Q: What does r²SCAN with HSE06 band edges give for a Mg-on-Ga antisite (Mg(Ga)) in silver magnesium gallium sulfide (AgMg2GaS4) [I-42m] (in the growth environment that most promotes this defect) (remark: further charges may be stable)?
A: The formation energy with Fermi level at valence band top (charge +1) is 1.90 eV and the formation energy with Fermi level at valence band top (charge -1) is 2.02 eV.

Task: estimate the r²SCAN with HSE06 band edges result for Li substituting for Mg (Li(Mg)) in wadsleyite (Mg2SiO4) [Imma] (at (0, 0, 0), Wyckoff 4a) (remark: further charges may be stable).
Answer: transition level above valence band (0/-1) 1.34 eV and transition level below conduction band (0/-1) 5.29 eV

Q: What does r²SCAN+rVV10 give for a (0001)-oriented AgScP2Se6 surface [P-31c] (top layer 3 Se, then P, from the bulk band edges)?
A: The electron affinity is 4.12 eV.

Task: estimate the r²SCAN result for gadolinium yttrium oxide (Gd3YO6) [R-3].
Answer: calculated least direct gap 4.35 eV

Task: estimate the r²SCAN result for the (0001) surface of Nb2PtGa3 [P63/mmc] (ending in 3 Ga over Nb).
Answer: work function 4.43 eV

Task: estimate the r²SCAN result for Ca on Ga's site next to In on Ga's site in wurtzite GaN [P63mc].
Answer: lowest energy found relative to the nearest pair (charge -1, 4.5 Å apart) -0.07 eV

Q: What does HSE06 give for interstitial H in SiO2 [I-42d]?
A: The transition level above valence band (+1/0) is 5.02 eV, the transition level below conduction band (+1/0) is 2.69 eV, the transition level above valence band (0/-1) is 5.05 eV and the transition level below conduction band (0/-1) is 2.66 eV.

Q: What does r²SCAN give for a (101)-oriented Ag5(PO4)Se surface [P4/nmm] (top layer 2 O, then O)?
A: The tensile surface stress averaged over directions is 0.4 N/m.

Q: What does r²SCAN give for a self-localized hole in Ca4SiN4 [P2_1/c]?
A: The trapping energy is 0.31 eV, the level above valence band is 0.90 eV and the distortion energy is 0.59 eV.

Task: estimate the r²SCAN with HSE06 band edges result for Se on Zn's site in MgZn7Se8 [F-43m] (site 4b at 0.5 0.5 0.5).
Answer: unpaired electrons (charge +2) 0.00, unpaired electrons (charge +1) 1, unpaired electrons (charge 0) 0.00, unpaired electrons (charge -1) 1 and unpaired electrons (charge -2) 0.00

Task: estimate the r²SCAN+rVV10 with HSE06 band edges result for Hf on Zr's site in 1T-ZrS2 [P-3m1] (in the growth that favours it most).
Answer: formation energy with Fermi level at valence band top (charge 0) -0.03 eV

Q: What does r²SCAN give for the Ti-Mn-Pt compound TiMn2Pt [P4/mmm]?
A: The formation energy is -0.56 eV/atom.

Q: What does r²SCAN give for a complex of a substitutional Te atom and a N interstitial defect (Te(Si)–N(i)) in c-Si?
A: The binding energy (positive if they attract) (Te_Si(+1) + N_i(0) → Te_Si–N_i(+1)) is 1.55 eV.

Q: What does r²SCAN with HSE06 band edges give for neodymium incorporated on the copper sublattice in trigonal CuScS2 [#156] (remark: further charges may be stable; 4f levels left out)?
A: The transition level above valence band (+2/+1) is 1.75 eV and the transition level below conduction band (+2/+1) is 0.14 eV.

Task: estimate the r²SCAN+U result for a (001)-oriented double perovskite Sr2NiUO6 surface (top layer 2 O, then NiU and, on the other side, top layer Sr2O2, then 2 O).
Answer: mean surface energy 1.11 J/m², filled surface states above valence top 0.30 eV, empty surface states below conduction bottom 0.31 eV and mean tensile surface stress averaged over directions 1.8 N/m

Q: What does r²SCAN give for a (0001)-oriented γ-Ni31Si12 surface (top layer 3 Ni, then Si)?
A: The work function is 4.81 eV.

Q: What does HSE06 give for interstitial O (O(i)) in bismuth titanium oxide (Bi2Ti2O7) [C2/m] (remark: further charges may be stable)?
A: The transition level above valence band (0/-2) is 1.05 eV and the transition level below conduction band (0/-2) is 2.80 eV.

Q: What does r²SCAN+rVV10 with HSE06 band edges give for a Bi-on-In antisite (Bi(In)) in bismuth indium sulfide (Bi4In2S9) [P-3c1] (in the growth environment that most promotes this defect) (remark: further charges may be stable)?
A: The formation energy with Fermi level at valence band top (charge 0) is -0.05 eV.

Task: estimate the HSE06 result for La substituting for W (La(W)) in 2H-WSe2 (remark: further charges may be stable).
Answer: emission width at 300 K (electron capture at charge 0) 0.18 eV

Task: estimate the r²SCAN with HSE06 band edges result for Sb on Ag's site in K2AgSb3O9 [Pn-3] (remark: further charges may be stable).
Answer: zero phonon line (hole capture at charge +1) 1.47 eV, relaxation energy (hole capture at charge +1) 0.86 eV, mean phonon energy (hole capture at charge +1) 49 meV, lower bound on the Huang Rhys factor (hole capture at charge +1) 17.5, classical barrier to nonradiative capture (hole capture at charge +1) 0.11 eV and emission peak if radiative (hole capture at charge +1) 0.61 eV

Task: estimate the r²SCAN result for the (101) surface plane of strontium zinc oxide (SrZnO2) [Pnma] (top layer Zn, then Sr and O).
Answer: outer atoms move out from slab middle (Zn) -0.23 Å

Task: estimate the r²SCAN result for a neutral Te vacancy defect (Vac(Te)) in Ge(TeO3)2 [P2_1/c] (in the tellurium-rich limit).
Answer: change of net moment 0.0 μB

Q: What does r²SCAN+rVV10 with HSE06 band edges give for Al substituting for Te (Al(Te)) in Te2SeO7 [Pmn2_1] (Δμ from equilibrium with the host's decomposition products) (remark: further charges may be stable)?
A: The formation energy with Fermi level at valence band top (charge -1) is 3.13 eV and the formation energy with Fermi level at valence band top (charge -3) is 7.33 eV.

Q: What does r²SCAN with HSE06 band edges give for a Se vacancy defect (Vac(Se)) in Ag2Al2SeS3 [C2] (in the growth environment that most promotes this defect)?
A: The formation energy with Fermi level at valence band top (charge +2) is 0.29 eV, the formation energy with Fermi level at valence band top (charge +1) is 2.26 eV, the formation energy with Fermi level at valence band top (charge 0) is 2.28 eV, the formation energy with Fermi level at valence band top (charge -1) is 4.59 eV and the formation energy with Fermi level at valence band top (charge -2) is 7.54 eV.

Q: What does r²SCAN with HSE06 band edges give for an As-on-Na antisite (As(Na)) in Na3AsS3 [P2_13] (4a site (0.31, 0.31, 0.31), most favorable growth conditions for the defect) (remark: further charges may be stable)?
A: The formation energy with Fermi level in mid gap is 1.74 eV.

Task: estimate the r²SCAN with HSE06 band edges result for C substituting for B (C(B)) in magnesium boride (MgB4) [Pnma] (Wyckoff 4c, x = 0.22, y = 0.25, z = 0.85, in the chemical potential limit that most favors the defect) (remark: further charges may be stable).
Answer: formation energy with Fermi level in mid gap 1.55 eV

Task: estimate the r²SCAN+rVV10 with HSE06 band edges result for N substituting for Se (N(Se)) in Hg2P2Se6 [C2/c] (8f site at (0.13, 0.2, 0.61), most favorable growth conditions for the defect) (remark: further charges may be stable).
Answer: formation energy with Fermi level in mid gap 2.30 eV

Q: What does PBE0 give for a complex of Y substituting for Hf and Y substituting for Hf (Y(Hf)–Y(Hf)) in monoclinic HfO2 [P2_1/c] (remark: the host may rearrange around Y_Hf–Y_Hf(+1))?
A: The transition level above valence band (+1/0) is 0.72 eV.

Q: What does r²SCAN give for a (101)-oriented Ce2O2Te surface [I4/mmm] (top layer a half-occupied layer of Te, then O)?
A: The moment within spheres of topmost atoms (Ce) is 0.93 μB.

Task: estimate the HSE06 result for a complex of Al substituting for Hf and Ga substituting for Hf (Al(Hf)–Ga(Hf)) in hafnium zirconium oxide (HfZrO4) [Pc] (modeled as an ordered alloy) (remark: the host may rearrange around Al_Hf–Ga_Hf(0)).
Answer: transition level above valence band (0/-2) 1.72 eV and transition level below conduction band (0/-2) 3.86 eV

Task: estimate the HSE06 result for F substituting for O (F(O)) in Ag2SeO3 [P2_1/c] (on the 4e position, fractional coordinates 0.31, 0.22, 0.81).
Answer: transition level above valence band (+1/-1) 2.27 eV and transition level below conduction band (+1/-1) 1.08 eV

Q: What does r²SCAN+rVV10 with HSE06 band edges give for Sb substituting for Ge (Sb(Ge)) in Cs2GeCl6 [Fm-3m]?
A: The transition level above valence band (+1/0) is 1.81 eV, the transition level below conduction band (+1/0) is 1.65 eV, the transition level above valence band (0/-1) is 2.61 eV and the transition level below conduction band (0/-1) is 0.85 eV.